{"formula": "α-Al2O3", "case": "Zn atom occupying an Al lattice site complexed with a C atom occupying an Al lattice site, charge 0, atom: C with 3 O at 1.28 to 1.32 Å, part of the defect", "xc": "HSE06 ΔSCF on r2SCAN geometries", "remark": "such values missed their lab check", "C 1s core-level binding energy shift relative to substitutional C on the Al site in charge state +1 [eV]": -0.49}
{"formula": "amorphous SiO2 with 4.1 OH per nm²", "case": "C atom (bonded to 3 H and Al; C-Al 2.01 Å) of intact adsorbed AlMe3, coverage 0.69 per nm²", "xc": "r2SCAN ΔSCF on r2SCAN+rVV10 geometries", "remark": "not checked against measurements; one small patch, and a learned potential made the glass; the surface is metastable, as it has a lower form; at best metastable, as a reacted form is lower", "ΔBE(C 1s) vs. C bonded to 3 H and Al in AlMe3(g) [eV]": -0.80, "initial-state contribution to ΔEB(C 1s), referenced to the C site with one Al and 3 H neighbors in Al(CH3)3(g) [eV]": -0.06, "final-state (screening) part of the C 1s shift (relative to C bonded to 3 H and Al in gaseous AlMe3) [eV]": -0.74}